DFT results

Na2MgF4 (#139) was studied in r2SCAN+rVV10, where its K0 equals 64 GPa.